{"formula": "Sc solute atom at the Σ3 (111) symmetric tilt grain boundary about [1-10] in fcc Cu", "case": "one solute per 0.66 nm² of boundary area", "xc": "r2SCAN", "remark": "only its sign was checked against measurements", "Rice-Wang change in the work of separation per solute atom (negative if embrittling) (solute at its most stable site on either fracture surface) [eV]": -0.60, "change in the work of separation per area (solute at its most stable site on either fracture surface) [J/m²]": -0.14}
{"formula": "IrAl (CsCl prototype), Σ5 (310)[001] symmetric tilt GB, S on Ir site", "case": "one solute per 0.85 nm² of boundary area", "xc": "RPBE", "remark": "not checked against measurements; a lower, rearranged form isn't counted", "Rice-Wang change in the work of separation per solute atom (negative if embrittling) (solute at its most stable site on either fracture surface) [eV]": -2.03}
{"formula": "As replacing Si at the (111) twin boundary in NiSi with the MnP structure", "case": "one solute per 1.14 nm² of boundary area", "xc": "PBEsol", "remark": "not checked against measurements; the cut leaves faces that lie above the crystal's plain ones", "Rice-Wang change in the work of separation per solute atom (negative if embrittling) (solute left where the cleavage finds it) [eV]": -0.65}
{"formula": "substitutional Sb on the Si sublattice at the Σ5 (310)/[001] STGB in fluorite NiSi2", "case": "one solute per 0.92 nm² of boundary area", "xc": "PBEsol", "remark": "not checked against measurements; the fracture surfaces are metastable; the cut leaves faces that lie above the crystal's plain ones", "Rice-Wang change in the work of separation per solute atom (negative if embrittling) (solute at its most stable site on either fracture surface) [eV]": -1.71}
{"formula": "Ti substituting for Al at the Σ3 (112)[1-10] symmetric tilt grain boundary in RuAl with the CsCl structure", "case": "one solute per 0.87 nm² of boundary area", "xc": "r2SCAN", "remark": "not checked against measurements; the host has moments that may be an artifact", "Rice-Wang change in the work of separation per solute atom (negative if embrittling) (solute left where the cleavage finds it) [eV]": 0.47, "change in the work of separation per area (solute left where the cleavage finds it) [J/m²]": 0.09, "free-surface segregation energy from a substitutional site in bulk RuAl (negative if bound) (solute left where the cleavage finds it) [eV]": 0.37}
{"formula": "Ta at the Σ9 (221)[1-10] symmetric tilt grain boundary in bcc Mo", "case": "one solute atom per 0.89 nm²", "xc": "PBEsol", "remark": "only its sign in r2SCAN was checked against measurements", "Rice-Wang change in the work of separation per solute atom (negative if embrittling) (solute at its most stable site on either fracture surface) [eV]": 0.29}
{"formula": "interfacial Au in the Cu(111)/Si3N4(0001) coincidence interface (beta polymorph of Si3N4)", "case": "one impurity atom per 0.50 nm², near-coincidence match of 9:1 surface cells, in-plane rotation 0°, misfit accommodated by straining Si3N4 -0.3% and -0.3%", "xc": "PBEsol", "remark": "the same calculation in r2SCAN missed its lab check; an idealized interface, with no sites tried inside the Si3N4; the conductor would break within itself first; the fracture surfaces are metastable", "Rice-Wang change in the work of separation per solute atom (negative if embrittling) (solute on the Cu fracture surface) [eV]": -0.51}
{"formula": "interstitial O at the Al3Sc(111)/Ti-terminated TiN(111) coincidence interface", "case": "one impurity atom per 0.87 nm², near-coincidence match of 1:4 surface cells, in-plane rotation 0°, misfit accommodated by straining TiN -3.4% and -3.4%", "xc": "RPBE", "remark": "the same calculation in r2SCAN missed its lab check; an idealized interface, with no sites tried inside the TiN; the conductor would break within itself first", "Rice-Wang change in the work of separation per solute atom (negative if embrittling) (solute on the TiN fracture surface) [eV]": -2.04}